{"formula": "Nb4MoW3B4", "sg": "Cm", "xc": "DFT (PBEsol)", "density of states within about 0.4 eV of the Fermi energy [states/eV per atom]": 0.328, "mixing energy relative to NbMoB and NbWB in the Cmcm structure [meV atom⁻¹]": -0.479}
{"formula": "ordered Ba₂Ga₃Al₄Si₀.₅Ge₀.₅", "sg": "I-42m, tetragonal", "xc": "HSE06 hybrid DFT", "remark": "doubtful", "density of states within about 0.4 eV of the Fermi energy [states/eV per atom]": 0.174}
{"formula": "ScTiNi₄Al₂", "sg": "P4/mmm, tetragonal", "case": "indium incorporated on the aluminum sublattice (In_{Al}) (14-fold site), 1 in 8", "xc": "DFT (PBEsol)", "density of states within about 0.4 eV of the Fermi energy [states/eV per atom]": 0.668}
{"formula": "Ag₆ZnGa", "sg": "P4/mmm, tetragonal", "xc": "HSE12", "density of states within about 0.4 eV of the Fermi energy [states/eV per atom]": 0.234}
{"formula": "PdCo2NiGe2", "sg": "P3m1", "xc": "DFT (PBEsol)", "density of states within about 0.4 eV of the Fermi energy [states/eV per atom]": 0.759, "spin polarisation in the vicinity of the Fermi level [%]": -11.11, "highest spin magnetic moment among all atomic sites [μB]": 0.292}
{"formula": "LiUFe4P4", "sg": "Cmmm", "case": "S substituting for P (site 1 of 2), 8.33% S", "xc": "TM", "density of states within about 0.4 eV of the Fermi energy [states/eV per atom]": 0.768}
{"formula": "NbO", "sg": "Pm-3m, cubic", "xc": "TM", "density of states within about 0.4 eV of the Fermi energy [states/eV per atom]": 0.399}
{"formula": "Ti₃V₂CN₄", "sg": "I4mm, tetragonal", "case": "neutral vanadium monovacancy (v_{V}) (next to 6 N), 50-atom cell", "xc": "MGGAC", "density of states within about 0.4 eV of the Fermi energy [states/eV per atom]": 0.453}
{"formula": "body-centered cubic Ta", "xc": "r²SCAN+rVV10", "density of states within about 0.4 eV of the Fermi energy [states/eV per atom]": 1.244}
{"formula": "Cu₂GeTe₃", "sg": "Cc, monoclinic", "case": "bismuth incorporated on the germanium sublattice (Bi_{Ge}), 1 in 6", "xc": "r²SCAN+SOC", "density of states within about 0.4 eV of the Fermi energy [states/eV per atom]": 0.258}
{"formula": "rutile RuO₂", "case": "arsenic incorporated on the ruthenium sublattice (As_{Ru}), 1 in 8", "xc": "optB88-vdW", "density of states within about 0.4 eV of the Fermi energy [states/eV per atom]": 0.611}
{"formula": "ordered Hf₀.₅Ti₀.₅NbO₄", "sg": "Pmm2, orthorhombic", "case": "neutral niobium monovacancy (V_{Nb}) (site 1 of 2), 24-atom cell", "xc": "DFT (PBEsol)", "density of states within about 0.4 eV of the Fermi energy [states/eV per atom]": 0.483}
{"formula": "CrRh₂Sb", "sg": "I4/mmm, tetragonal", "case": "manganese incorporated on the chromium sublattice (Mn_{Cr}), 1 in 8", "xc": "r2SCAN meta-GGA", "density of states within about 0.4 eV of the Fermi energy [states/eV per atom]": 0.489, "spin polarisation in the vicinity of the Fermi level [%]": -7.16, "total spin magnetic moment of the cell [μB]": 0.750, "highest spin magnetic moment among all atomic sites [μB]": 4.132}
{"formula": "CaAu5", "sg": "P6/mmm", "case": "Pd substituting for Au (8-fold site), 1 in 30", "xc": "OFR2", "remark": "doubtful", "density of states within about 0.4 eV of the Fermi energy [states/eV per atom]": 0.338}
{"formula": "Ti₂Mo₃Si₄", "sg": "P2₁/c, monoclinic", "xc": "MS1", "density of states within about 0.4 eV of the Fermi energy [states/eV per atom]": 0.644}
{"formula": "Y₃RhAgPdGa₃", "sg": "P-6, hexagonal", "xc": "rVV10", "density of states within about 0.4 eV of the Fermi energy [states/eV per atom]": 0.713}